DFT results

r²SCAN gives L12 ScAl3 in Pm-3m a mean energy of a set of vacancies of 1.28 eV.
r²SCAN gives LaCo₂ in No. 191 a mean energy of a set of vacancies of 2.05 eV.
r²SCAN gives HfNb₄Si₂Sb in No. 12 a mean energy of a set of vacancies of 2.03 eV.
GGA-PBEsol predicts that Ca8GaGe3 in Pm-3m has a mean energy of a set of vacancies of 1.40 eV.
r²SCAN gives Zr₄Fe₆RuAl in No. 164 a mean energy of a set of vacancies of 2.75 eV.
r²SCAN+rVV10 predicts that SrTh₂SiBiSb in No. 156 has a mean energy of a set of vacancies of 2.84 eV.
r²SCAN predicts that Ca₂CuSi₃ in No. 191 has a mean energy of a set of vacancies of 1.96 eV.
r²SCAN gives V₄TcRu in No. 65 a mean energy of a set of vacancies of 3.15 eV.
r²SCAN gives Ca₆MgGa₅ in No. 65 a mean energy of a set of vacancies of 0.27 eV.
r²SCAN predicts that Nd₂CuGa₃ in No. 44 has a mean energy of a set of vacancies of 1.84 eV.
r²SCAN predicts that TmLu₃Al₈ in No. 160 has a mean energy of a set of vacancies of 1.82 eV.
r²SCAN predicts that Sc2OsSi2 in Pbam has a mean energy of a set of vacancies of 2.66 eV.
r²SCAN gives Zr₂CuZn₂Al in No. 12 a mean energy of a set of vacancies of 1.90 eV.
r²SCAN predicts that Sc₃Al in No. 194 has a mean energy of a set of vacancies of 1.78 eV.
r²SCAN gives L10 MnIr in No. 123 a mean energy of a set of vacancies of 2.50 eV.
r²SCAN gives L12 ScIr₃ a mean energy of a set of vacancies of 2.01 eV.
r²SCAN predicts that CaSi2 in I41/amd has a mean energy of a set of vacancies of 0.86 eV.
r²SCAN predicts that Nb₂Ni₇ in No. 12 has a mean energy of a set of vacancies of 1.76 eV.
r²SCAN predicts that Fe₂Co in No. 164 has a mean energy of a set of vacancies of 1.88 eV.
r²SCAN gives CaThGe₂ in No. 63 a mean energy of a set of vacancies of 2.02 eV.
r²SCAN gives Zr₄Mn₃Fe₃Co₂ in No. 166 a mean energy of a set of vacancies of 2.66 eV.
GGA-PBEsol predicts that BaZnSi in No. 187 has a mean energy of a set of vacancies of 1.69 eV.
r²SCAN gives Fe₅Ga in No. 65 a mean energy of a set of vacancies of 0.98 eV.
GGA-PBEsol predicts that Ho₂ScRu₂Si₃ in No. 63 has a mean energy of a set of vacancies of 2.62 eV.